Computed values

SnGe2SiO8 (space group P-1) was studied in AM05 (remark: doubtful: it includes the strain energy of another functional's geometry), where its energy relative to the composition-weighted average of Ge$_3$SiO$_8$ and Sn$_3$SiO$_8$ in their C2/m forms equals 24.85 meV/atom.